First-principles data

We ran OFR2 on NiCo$_2$CuAl$_4$ (R-3m) and found that its density of states N(E) averaged over approximately E$_F$ ± 0.2 eV is 0.483 states/eV per atom.
When Ti$_6$ZnSn (P4/mmm) (+1.5% biaxial strain in the (001) plane) is calculated with SOGGA, the density of states N(E) averaged over approximately E$_F$ ± 0.2 eV is 1.154 states/eV per atom.
When InLaS$_2$ (R-3m) is calculated with DFT (PBEsol), the density of states N(E) averaged over approximately E$_F$ ± 0.2 eV is 0.449 states/eV per atom and the average band velocity magnitude at E$_F$ is 5.264 10⁵ m/s.
We ran DFT-LDA on In$_4$AlN$_4$Sb (R3m) and found that its density of states N(E) averaged over approximately E$_F$ ± 0.2 eV is 0.158 states/eV per atom.